DFT results

## Mn14FeCo in P4/mmm
r2SCAN results
B0: 72 GPa

## CaFeNi2O12P3 in Imma
r²SCAN+U results
B0: 122 GPa